Simulation summary

## Al1 Ga3 In2 O12 Sc2 [R3, rhombohedral]
DFT (PBE) results
formation energy: -2.27 eV/atom

## monoclinic HfO2 [P21/c], (010) surface, 5.2 Å film
HSE06@PBE results
electron affinity: 1.67 eV
experiment: HfO2 (phase not stated): electron affinity = 2.5 eV

## orthorhombic GeSe, atomically thin sheet, 2L
rev-vdW-DF2 results
mean distance to the nearest neighbour: 2.554 Å
height between the outermost atoms: 8.119 Å
mean spacing of the layers: 5.545 Å

## (10-10)-oriented wurtzite BP surface, 8.3 Å thick film
DFT (PBEsol) results
ionization potential: 5.11 eV